Calculated properties

Compound; Space group; Case; Functional; Remark; Result
triclinic Cu2NbO3; P-1; -; r2SCAN; -; "theoretical density 5.52 g/cc; E_compound − E_competing phases 110 meV atom⁻¹; atomisation energy per atom 5.49 eV/atom; DOS at EF 0.08 per eV per atom"
monoclinic Ag2ZnRuO4; C2/c; -; r2SCAN; the magnetic order is undecided; net magnetic moment μ 0.25 μB per atom
cubic In3AlO6; Ia-3; NSP calculation; r²SCAN+U; -; formation energy -2.23 eV/atom
hexagonal MnNb7Se14; P-6; -; r²SCAN+rVV10; -; "theoretical density 5.97 g/cc; E_compound − E_competing phases 46 meV atom⁻¹; atomisation energy per atom 5.02 eV/atom; DOS at EF 0.37 per eV per atom"
hexagonal Ta5CuC4; P6_3/mmc; -; r2SCAN; -; "theoretical density 13.85 g/cc; E_compound − E_competing phases 113 meV atom⁻¹; atomisation energy per atom 7.94 eV/atom; DOS at EF 0.43 per eV per atom"
monoclinic Zn3O2(CO3); C2; NSP calculation; r²SCAN+rVV10; -; formation energy -1.54 eV/atom
Be2CON2; P63mc; -; r²SCAN+rVV10; -; "theoretical density 3.17 g/cc; E_compound − E_competing phases 256 meV atom⁻¹; atomisation energy per atom 5.84 eV/atom"
orthorhombic BaHfAl; Pnma; -; r2SCAN; -; formation energy 0.15 eV/atom